## LaPdSi3 (space group P2/m, No. 10)
DFT-r2SCAN results
colour CIELAB (L*): 76
colour CIELAB (a*): -1
colour CIELAB (b*): 1
colour CIELAB (C*): 2

## Na4CdTl3 (space group P-4m2, No. 115)
DFT-r2SCAN results
colour CIELAB (L*): 86
colour CIELAB (a*): -3
colour CIELAB (b*): 1
colour CIELAB (C*): 3

## RuCu3Zn4 (space group P4/mmm, No. 123)
DFT-r2SCAN results
colour CIELAB (L*): 81
colour CIELAB (a*): 0.00
colour CIELAB (b*): 3
colour CIELAB (C*): 3

## Ce4AmN5 (space group I4/mmm)
DFT-r2SCAN results
colour CIELAB (L*): 61
colour CIELAB (a*): -1
colour CIELAB (b*): -4
colour CIELAB (C*): 4

## BaPdAg2In (space group Imm2)
DFT-r2SCAN results
colour CIELAB (L*): 82
colour CIELAB (a*): 2
colour CIELAB (b*): 6
colour CIELAB (C*): 7

## Y3Zn2Si4 (space group C2/m, No. 12)
DFT-r2SCAN results
colour CIELAB (L*): 79
colour CIELAB (a*): -1
colour CIELAB (b*): 6
colour CIELAB (C*): 7

## Sc2Zn5In (space group Cmcm)
DFT-r2SCAN results
colour CIELAB (L*): 76
colour CIELAB (a*): 6
colour CIELAB (b*): 8
colour CIELAB (C*): 10

## PdPtAu2 (space group R3m)
DFT-r2SCAN results
colour CIELAB (L*): 84
colour CIELAB (a*): -1
colour CIELAB (b*): 4
colour CIELAB (C*): 5

## Zr3Co2Ru (space group Cmmm, No. 65)
DFT-r2SCAN results
colour CIELAB (L*): 76
colour CIELAB (a*): 0.00
colour CIELAB (b*): -2
colour CIELAB (C*): 2

## Ba2AgIn2 (space group C2/m, No. 12)
DFT-r2SCAN results
colour CIELAB (L*): 73
colour CIELAB (a*): 5
colour CIELAB (b*): 0.00
colour CIELAB (C*): 5

## NdZnIn (space group P63/mmc, No. 194)
DFT-r2SCAN results
colour CIELAB (L*): 71
colour CIELAB (a*): 0.00
colour CIELAB (b*): 2
colour CIELAB (C*): 2

## Rh4AlSi3 (space group R3, No. 146)
DFT-r2SCAN results
colour CIELAB (L*): 71
colour CIELAB (a*): 0.00
colour CIELAB (b*): -5
colour CIELAB (C*): 5

## ScSi2 (scandium disilicide) (space group I41/amd, No. 141)
DFT-r2SCAN results
colour CIELAB (L*): 77
colour CIELAB (a*): 0.00
colour CIELAB (b*): 3
colour CIELAB (C*): 3

## Rb (elemental rubidium) (space group I41/amd, No. 141)
DFT-r2SCAN results
colour CIELAB (L*): 93
colour CIELAB (a*): -1
colour CIELAB (b*): 7
colour CIELAB (C*): 7

## WCrIr6 (space group P-6m2)
DFT-r2SCAN results
colour CIELAB (L*): 82
colour CIELAB (a*): -1
colour CIELAB (b*): -2
colour CIELAB (C*): 2

## ZrNiP (space group P-6m2)
DFT-r2SCAN results
colour CIELAB (L*): 71
colour CIELAB (a*): 0.00
colour CIELAB (b*): -1
colour CIELAB (C*): 1

## Mg3Zn11 (space group Immm)
DFT-r2SCAN results
colour CIELAB (L*): 91
colour CIELAB (a*): -2
colour CIELAB (b*): -2
colour CIELAB (C*): 3

## Sr3Pd2P3 (space group Cmcm, No. 63)
DFT-r2SCAN results
colour CIELAB (L*): 65
colour CIELAB (a*): 1
colour CIELAB (b*): -1
colour CIELAB (C*): 1

## MgGaAl (space group P-6m2, No. 187)
DFT-r2SCAN results
colour CIELAB (L*): 93
colour CIELAB (a*): -3
colour CIELAB (b*): 1
colour CIELAB (C*): 4

## V6SiC3 (space group P21/m, No. 11)
DFT-r2SCAN results
colour CIELAB (L*): 79
colour CIELAB (a*): 0.00
colour CIELAB (b*): 5
colour CIELAB (C*): 5

## Sc3Pd2CuAl3 (space group P-62m, No. 189)
DFT-r2SCAN results
colour CIELAB (L*): 81
colour CIELAB (a*): 1
colour CIELAB (b*): 5
colour CIELAB (C*): 5

## LaRhCuSn2 (space group P4/nmm, No. 129)
DFT-r2SCAN results
colour CIELAB (L*): 74
colour CIELAB (a*): -2
colour CIELAB (b*): 7
colour CIELAB (C*): 7

## Y4MgAg3 (space group Pmmm, No. 47)
DFT-r2SCAN results
colour CIELAB (L*): 74
colour CIELAB (a*): 1
colour CIELAB (b*): 7
colour CIELAB (C*): 7

## SrMg2Pd2 (space group I4/mmm)
DFT-r2SCAN results
colour CIELAB (L*): 84
colour CIELAB (a*): 2
colour CIELAB (b*): 9
colour CIELAB (C*): 9

## Mo2Pd5Pt5 (space group C2/m, No. 12)
DFT-r2SCAN results
colour CIELAB (L*): 88
colour CIELAB (a*): 0.00
colour CIELAB (b*): 1
colour CIELAB (C*): 1

## HfPdZnIn (space group F-43m)
DFT-r2SCAN results
colour CIELAB (L*): 74
colour CIELAB (a*): 3
colour CIELAB (b*): 5
colour CIELAB (C*): 6

## Sc4AgZnAl2 (space group R-3m, No. 166)
DFT-r2SCAN results
colour CIELAB (L*): 77
colour CIELAB (a*): -1
colour CIELAB (b*): 5
colour CIELAB (C*): 5

## SrMgIrZn2 (space group P4/mmm)
DFT-r2SCAN results
colour CIELAB (L*): 63
colour CIELAB (a*): -2
colour CIELAB (b*): -7
colour CIELAB (C*): 7

## Sc2PtCu2 (space group Immm, No. 71)
DFT-r2SCAN results
colour CIELAB (L*): 76
colour CIELAB (a*): 2
colour CIELAB (b*): 9
colour CIELAB (C*): 9

## ScAu2Zn4 (space group P42/mnm, No. 136)
DFT-r2SCAN results
colour CIELAB (L*): 81
colour CIELAB (a*): 1
colour CIELAB (b*): -1
colour CIELAB (C*): 2

## Cu6AuZn5 (space group Immm, No. 71)
DFT-r2SCAN results
colour CIELAB (L*): 90
colour CIELAB (a*): 6
colour CIELAB (b*): 28
colour CIELAB (C*): 29

## Sr2Pt2Al (space group Immm)
DFT-r2SCAN results
colour CIELAB (L*): 78
colour CIELAB (a*): -3
colour CIELAB (b*): 9
colour CIELAB (C*): 9